K3Lu(BO3)2 in P-3m1 | DFT-r2SCAN | E_f: -2.69 eV atom⁻¹
Li2MoF5 in C2/m | r2SCAN+U | E_f: -2.95 eV atom⁻¹
As2MnO6 in P-31m | r2SCAN+U | E_f: -1.64 eV atom⁻¹
β-PbO in Pbcm | r2SCAN+rVV10 | E_f: -1.27 eV atom⁻¹ [experimental value: formation enthalpy = -217.3 kJ/mol (massicot, 298 K)]
GaNOZn in P3m1 | r2SCAN+rVV10 | E_f: -1.20 eV atom⁻¹
BeKP in P63/mmc | DFT-HSE06 | E_f: -0.50 eV atom⁻¹
C3I9Y8 in C2/m | DFT (LDA) | E_f: -1.15 eV atom⁻¹
AsCl6Nb3 in P-6 | r2SCAN+rVV10 | E_f: -1.31 eV atom⁻¹
C2PdTh2 in I4/mmm | DFT-r2SCAN | E_f: -0.57 eV atom⁻¹
BPr2Pt8 in P-6m2 | r2SCAN+rVV10 | E_f: -0.82 eV atom⁻¹
YBeB in P63/mmc | DFT-r2SCAN | E_f: -0.25 eV atom⁻¹
Cl4O2Rb2U in C2/m | DFT-r2SCAN | E_f: -2.52 eV atom⁻¹
SrOsHgH6 in F-43m | r2SCAN+rVV10 | E_f: -0.21 eV atom⁻¹
PdTlYb in P-62m | DFT-r2SCAN | E_f: -0.67 eV atom⁻¹
Cl3HLi2 in R-3m | vdW-DF-cx | E_f: -1.48 eV atom⁻¹
Mo3Si3Ti2 in P1 | r2SCAN+rVV10 | E_f: -0.62 eV atom⁻¹